First-principles data

Q: What does DFT (LDA) give for a one-layer CuInP2Se6 sheet adopting the CuInP2S6 structure (P_up state at a biaxial strain of -1%, relaxed from a polar geometry) (remark: the same calculation in r2SCAN+rVV10 missed its lab check)?
A: The mobile-ion displacement above the layer middle is 1.304 Å.

Q: What does DFT (PBEsol) give for a one-layer AgScP2S6 sheet adopting the CuInP2S6 structure (relaxed from a polar start, dipole up) (remark: the same calculation in r2SCAN+rVV10 missed its lab check; it has no polar well)?
A: The mobile-ion displacement above the layer middle is -0.002 Å.